First-principles data

compound	system	method	remark	surface deformation energy [eV]	E_def(adsorbate) [eV]	ΔE_int of the deformed adsorbate and slab [eV]	adsorption energy contribution from nonlocal vdW correlation [eV]
Zr(NEtMe)4 adsorbed on α-cristobalite SiO2(101) with 4.9 single silanols per nm²	coverage 0.61 per nm², intact	r2SCAN+rVV10	at best metastable, as a reacted form is lower in r2SCAN+rVV10	0.43	0.28	-1.84	-0.66